Computed values

orthorhombic BeHg3S2Se2 in Fmm2, +1% equibiaxial strain in (001); r²SCAN; volume 24.2 A^3/atom